Task: estimate the GLLB-SC result for HfZrO$_4$ [No. 7] (1 + 1 superlattice).
Answer: calculated E$_{gap}$ 7.16 eV

Q: What does optB88-vdW give for ThNBr [No. 129]?
A: The calculated E$_{gap}$ is 2.53 eV.

Task: estimate the PBE result for KNaLi$_2$Cl$_2$I$_2$ [No. 160] (1 + 1 superlattice).
Answer: D$_{calc}$ 3.000 g/cm³, nearest-neighbor distance averaged over all atoms 2.916 Å, lattice parameter a 4.252 Å, length of lattice vector c 42.50 Å, average distance d$_{avg}$ from Na to the 6 nearest atoms 3.053 Å and average distance d$_{avg}$ from K to the 6 nearest atoms 3.291 Å

Q: What does PBE+D3(BJ) give for a free-standing 2D crystal of Sb$_2$Se$_2$Te?
A: The calculated E$_{gap}$ is 0.76 eV.